Crystal  Space group  Functional  Remark  Energy given off on taking up O2 [eV per molecule]
ZnGeN$_{2}$  P-4m2  DFT (r2SCAN)  the crystal is unstable  5.12